DFT results

free-standing HfO<sub>2</sub> slab (parent phase: tetragonal P42/nmc, orientation: (101), cation layers: 6), 3.6 × 3.6 × 5.2 Å cell setting, bare surfaces, 2 Hf replaced by Sm in the topmost cation layer and 1 O removed from the slab per 45 Å² cell by r2SCAN on r2SCAN+rVV10 geometries (remark: the same calculation in r2SCAN+rVV10 missed its lab check; the doped film is only metastable; the doped film is only metastable with the dopants in the middle) → segregation energy from the film's middle (negative if favorable) -0.894 eV per Sm